We ran DFT-HSE06 on MgSnAs2 (Pna21) (at the lattice parameters of MgGeAs2) (remark: without LO-TO splitting) and found that its highest phonon wavenumber at q = 0 (without LO–TO splitting) is 343 cm^-1.
We ran rigid-ion Morse (force field) on ordered SrTi0.5Zr0.5O3 (C2/m) (remark: without LO-TO splitting) and found that its highest phonon wavenumber at q = 0 (without LO–TO splitting) is 914 cm^-1.
We ran PET-OMAD-S (machine-learned potential) on L12 PtCu3 (uniaxially strained by +3% along [110]) (remark: without LO-TO splitting) and found that its highest phonon wavenumber at q = 0 (without LO–TO splitting) is 234 cm^-1.
When BaPdGa (P4/nmm) is calculated with DFT-r2SCAN (remark: without LO-TO splitting), the highest phonon wavenumber at q = 0 (without LO–TO splitting) is 176 cm^-1.
When CrNi5 (Cmmm) is calculated with MACE-MPA-0 (machine-learned potential) (remark: without LO-TO splitting), the highest phonon wavenumber at q = 0 (without LO–TO splitting) is 260 cm^-1.
We ran rVV10 on Au2N2C2SO (Pm) ((001) biaxial strain, ε = +3%) (remark: without LO-TO splitting) and found that its highest phonon wavenumber at q = 0 (without LO–TO splitting) is 2156 cm^-1.
When Mg3SnO (Pm-3m) (at the lattice parameters of Mg3GeO) is calculated with DFT-PBEsol (remark: without LO-TO splitting), the highest phonon wavenumber at q = 0 (without LO–TO splitting) is 423 cm^-1.
When Hf2InC (R3m) is calculated with DFT-PBEsol (remark: without LO-TO splitting), the highest phonon wavenumber at q = 0 (without LO–TO splitting) is 614 cm^-1.
We ran SevenNet-0 (machine-learned potential) on Co2NiSi3P6 (C2) ((010) biaxial strain, ε = -2.4%) (remark: doubtful: it relaxed to a cell whose proportions differ from the given one's by over 8%; without LO-TO splitting) and found that its highest phonon wavenumber at q = 0 (without LO–TO splitting) is 459 cm^-1.
We ran DFT-r2SCAN on ordered Sn0.1Si0.3Ge0.6 (Cm) (+3.38% shear, axes [010] and [100]) (remark: without LO-TO splitting) and found that its highest phonon wavenumber at q = 0 (without LO–TO splitting) is 399 cm^-1.
When ordered Sc0.5In0.25Al0.25N (P4mm) is calculated with DFT-PBEsol (remark: without LO-TO splitting), the highest phonon wavenumber at q = 0 (without LO–TO splitting) is 734 cm^-1.
When ordered In0.5Al0.5P0.75As0.25 (P-4m2) (uniaxially strained by +1.5% along [110]) is calculated with DFT-r2SCAN (remark: without LO-TO splitting), the highest phonon wavenumber at q = 0 (without LO–TO splitting) is 416 cm^-1.
When ZnPt2In (Pmm2) (+1% biaxial strain in the (010) plane, other dimensions held) is calculated with MACE-MPA-0 (machine-learned potential) (remark: without LO-TO splitting), the highest phonon wavenumber at q = 0 (without LO–TO splitting) is 170 cm^-1.
When high-pressure orthorhombic FeP4 is calculated with DFT-PBEsol (remark: without LO-TO splitting), the highest phonon wavenumber at q = 0 (without LO–TO splitting) is 522 cm^-1.
We ran MACE-MPA-0+D3(BJ) (machine-learned potential) on KBa2SbO (P4/mmm) (remark: without LO-TO splitting) and found that its highest phonon wavenumber at q = 0 (without LO–TO splitting) is 270 cm^-1.
When SrGeP2O8 (C2/m) (uniaxially strained by -0.5% along [010]) is calculated with DFT-PBEsol (remark: without LO-TO splitting), the highest phonon wavenumber at q = 0 (without LO–TO splitting) is 1181 cm^-1.
We ran DFT-PBEsol on Ba2LaNbO6 (I4/m) (uniaxially strained by +1.6% along [100]) (remark: without LO-TO splitting) and found that its highest phonon wavenumber at q = 0 (without LO–TO splitting) is 756 cm^-1.
We ran DFT-r2SCAN on SrIr5 (P6/mmm) (remark: without LO-TO splitting) and found that its highest phonon wavenumber at q = 0 (without LO–TO splitting) is 184 cm^-1.
We ran DFT-PBEsol on ordered GaP0.4As0.4Sb0.2 (R3m) ((10-10) biaxial strain, ε = +0.5%) (remark: without LO-TO splitting) and found that its highest phonon wavenumber at q = 0 (without LO–TO splitting) is 355 cm^-1.
We ran PET-MAD-S 1.6+D3(BJ) (machine-learned potential) on K2SeI4 (I4/mmm) (remark: without LO-TO splitting) and found that its highest phonon wavenumber at q = 0 (without LO–TO splitting) is 147 cm^-1.
We ran DFT (LDA) on L12 TaRh3 (Pm-3m) (uniaxially strained by -3.6% along [110]) (remark: without LO-TO splitting) and found that its highest phonon wavenumber at q = 0 (without LO–TO splitting) is 279 cm^-1.
We ran PET-OMAD-S (machine-learned potential) on Tl2Ga2AlSb5 (R3m) (remark: without LO-TO splitting) and found that its highest phonon wavenumber at q = 0 (without LO–TO splitting) is 302 cm^-1.
We ran r2SCAN+rVV10 on NiC2N2SeS (Cm) (remark: without LO-TO splitting) and found that its highest phonon wavenumber at q = 0 (without LO–TO splitting) is 2195 cm^-1.
We ran DFT-HSE06 on Hf3Pt2 (P-3m1) (remark: without LO-TO splitting) and found that its highest phonon wavenumber at q = 0 (without LO–TO splitting) is 143 cm^-1.